* Ru(0001)-p(2×2)-O (θ = 1/4, hcp sites), surface Ru atom (bonded to O and 9 Ru, and to Br of the adsorbate; 1.2 Å below the adsorbate-free surface's top heavy atom; one of 3 alike) beside intact adsorbed HfBr4, coverage 0.99 × 10¹⁴ cm⁻²: r2SCAN on r2SCAN+rVV10 geometries (remark: partly dissociated, with a bond stretched by over 18%; a bond of the surface opens) Bader charge of Ru (ground state) 0.29 e, Bader charge of Ru (with the core hole, counting its charge) -0.03 e, range of the initial-state Ru 3d5/2 shifts over the like atoms (highest less lowest) 0.09 eV